- AuMg2Sr (Cmcm, orthorhombic): r²SCAN ωp 4.3 eV, rms Fermi velocity 0.60 ×10⁶ m/s, logarithmic moment ωln of the Eliashberg function 12 meV, Allen–Dynes root-mean-square phonon frequency ω2 17 meV, λ⟨(ħω)²⟩ 82 meV², phonon energy at which the cumulative electron-phonon coupling λ(ω) reaches half its total 13 meV
- RhMg2Ca (Pnma, orthorhombic): r²SCAN ωp 3.8 eV, rms Fermi velocity 0.50 ×10⁶ m/s, density of states at the Fermi level for both spins 0.49 per eV per atom, electron-phonon coupling strength 0.25, λtr 0.25, phonon energy at which the cumulative transport electron-phonon coupling reaches half its total 13 meV
- Al4GaAu3La2 (P-4m2, tetragonal): r²SCAN ωp 4.8 eV, rms Fermi velocity 0.72 ×10⁶ m/s, density of states at the Fermi level for both spins 0.35 per eV per atom, electron-phonon coupling strength 0.36, λtr 0.37, phonon energy at which the cumulative transport electron-phonon coupling reaches half its total 11 meV
- Al4Ta2Zr (I4/mmm, tetragonal): r²SCAN ωp 2.2 eV, rms Fermi velocity 0.39 ×10⁶ m/s, logarithmic moment ωln of the Eliashberg function 18 meV, Allen–Dynes root-mean-square phonon frequency ω2 22 meV, λ⟨(ħω)²⟩ 85 meV², phonon energy at which the cumulative electron-phonon coupling λ(ω) reaches half its total 16 meV
- Sc4Bi3Se (Cmmm): PBEsol + SOC plasma frequency along the a axis 3.1 eV, plasma frequency along the b axis 3.4 eV, plasma frequency ωp along c 3.5 eV
- CuNiMg4La2 (Amm2, orthorhombic): r²SCAN ωp 3.0 eV, rms Fermi velocity 0.40 ×10⁶ m/s, density of states at the Fermi level for both spins 0.48 per eV per atom, electron-phonon coupling strength 0.33, λtr 0.34, phonon energy at which the cumulative transport electron-phonon coupling reaches half its total 10 meV
- Y5Ge4 (Cmce): r²SCAN ωp 2.2 eV, rms Fermi velocity 0.34 ×10⁶ m/s, logarithmic moment ωln of the Eliashberg function 12 meV, Allen–Dynes root-mean-square phonon frequency ω2 14 meV, λ⟨(ħω)²⟩ 110 meV², phonon energy at which the cumulative electron-phonon coupling λ(ω) reaches half its total 14 meV
- MnYSi (Pnma, orthorhombic): PBEsol plasma energy of the carriers of each spin 1.3 eV, N(EF) per spin 0.50 per eV per atom, λe-ph (spin-up and spin-down carriers, each) 0.47, transport e-ph coupling strength for each spin direction 0.50